Calculated properties

Cl on O's site in amorphous InGaZnO4 of low density (4.75 g/cm³), at an O site originally bonded to Ga at 1.88 Å, In at 2.10 Å, In at 2.22 Å, Zn at 2.48 Å
functional: HISS
remark: a learned potential made the glass; not checked against measurements; one site in one model; may include the glass's own relaxation; includes a lasting rearrangement of the glass
transition level below conduction band (+1/-1): 0.18 eV